First-principles data

X2-Sc2SiO5 (C2/c) by r²SCAN+rVV10 -> atomic volume 11.6 Å3/atom
TiVGaN (P63mc, no. 186) by r2SCAN meta-GGA -> atomic volume 12.3 Å3/atom
SrAlTaO5 (C2/c, no. 15) by r²SCAN+rVV10 -> atomic volume 13.1 Å3/atom
Tb3PdGe3 (C2/m, no. 12) by r2SCAN meta-GGA -> atomic volume 21.5 Å3/atom